We ran LDA on YCo2Ir3 (space group Cmmm) (remark: doubtful: it includes the strain energy of another functional's geometry) and found that its excess enthalpy over a mechanical mixture of P6/mmm YCo5 and P6/mmm YIr5 is -56.79 meV/atom.